## Ba₃Gd₂O₇ [I4/mmm]
r2SCAN results
Curie temperature: 285 K
spin wave stiffness: 119 meV Å²
exchange stiffness: 2.7 pJ/m

## BiSbS3 [Pnma]
r²SCAN with spin–orbit coupling results
remark: The undoped crystal's own electrons and holes change the coefficient by 10 μV/K or more up to 10¹⁸ per cm³ at 900 K, and the second set's often at heavier doping and lower temperature too. Those values hang on the gap, and on giving electrons and holes the same relaxation time. r2SCAN usually makes a gap too narrow. HSE06 gives these bands a gap of 1.39 eV
undoped Seebeck coefficient (c, 900 K): 59 μV/K

## Rb₆CuF₁₂ [R-3]
r2SCAN results
site moments (Cu): -1.22 μB

## PtZn₂ [Immm]
r2SCAN results
field gradient Vzz (Pt): 12.6 ×10²¹ V/m²
field gradient's asymmetry (Pt): 0.93